Computed values

Task: estimate the r2SCAN+rVV10 result for monolayer WSi2N4 on NiSi2(111).
Answer: rigid work of separation 0.318 J/m^2, vertical distance between the monolayer and the surface 3.354 angstrom, WF of the contact 4.665 eV and sheet-induced vacuum level shift -0.314 eV

Q: What does r2SCAN+rVV10 give for single-layer GaS on a ZrSiS electrode?
A: The rigid work of separation is 0.251 J/m^2, the vertical distance between the monolayer and the surface is 3.355 angstrom, the WF of the contact is 4.820 eV and the sheet-induced vacuum level shift is -0.018 eV.

Task: estimate the r2SCAN+rVV10 result for single-layer HfS2 on a NiSi2(110) electrode.
Answer: rigid work of separation 0.344 J/m^2, vertical distance between the monolayer and the surface 3.141 angstrom, WF of the contact 4.958 eV and sheet-induced vacuum level shift 0.247 eV

Q: What does r2SCAN+rVV10 give for monolayer MoSe2 on Fe(110)?
A: The rigid work of separation is 1.397 J/m^2, the vertical distance between the monolayer and the surface is 2.298 angstrom, the WF of the contact is 4.906 eV and the sheet-induced vacuum level shift is -0.365 eV.

Q: What does r2SCAN+rVV10 give for monolayer α-In2Se3 (octahedral In down) on Td-MoTe2?
A: The rigid work of separation is 0.276 J/m^2, the vertical distance between the monolayer and the surface is 3.276 angstrom, the WF of the contact is 4.715 eV and the sheet-induced vacuum level shift is -0.797 eV.

Q: What does r2SCAN+rVV10 give for single-layer BiOI on a Mg(10-10) electrode?
A: The rigid work of separation is 0.345 J/m^2, the vertical distance between the monolayer and the surface is 2.987 angstrom, the WF of the contact is 3.642 eV and the sheet-induced vacuum level shift is 0.412 eV.

Task: estimate the r2SCAN+rVV10 result for monolayer GeS on Ni(100) (remark: the sheet didn't stay whole).
Answer: rigid work of separation 4.148 J/m^2, vertical distance between the monolayer and the surface 1.546 angstrom, WF of the contact 5.040 eV and sheet-induced vacuum level shift -0.412 eV

Task: estimate the r2SCAN+rVV10 result for single-layer Bi2Te3 on a VS2 electrode.
Answer: rigid work of separation 0.285 J/m^2, vertical distance between the monolayer and the surface 3.326 angstrom, WF of the contact 5.636 eV and sheet-induced vacuum level shift -0.386 eV

Q: What does r2SCAN+rVV10 give for single-layer PtS2 on a NiSi2(111) electrode?
A: The rigid work of separation is 0.662 J/m^2, the vertical distance between the monolayer and the surface is 2.353 angstrom, the WF of the contact is 4.483 eV and the sheet-induced vacuum level shift is 0.653 eV.

Task: estimate the r2SCAN+rVV10 result for single-layer PbI2 on a Pt(100) electrode (remark: the sheet didn't stay whole).
Answer: rigid work of separation 1.653 J/m^2, vertical distance between the monolayer and the surface 2.358 angstrom, WF of the contact 5.798 eV and sheet-induced vacuum level shift -0.768 eV

Task: estimate the r2SCAN+rVV10 result for monolayer WSi2N4 on Cu(100).
Answer: rigid work of separation 0.495 J/m^2, vertical distance between the monolayer and the surface 2.885 angstrom, WF of the contact 4.598 eV and sheet-induced vacuum level shift -1.050 eV

Q: What does r2SCAN+rVV10 give for single-layer TiS3 on a Tl(0001) electrode?
A: The rigid work of separation is 0.568 J/m^2, the vertical distance between the monolayer and the surface is 3.065 angstrom, the WF of the contact is 3.606 eV and the sheet-induced vacuum level shift is 1.318 eV.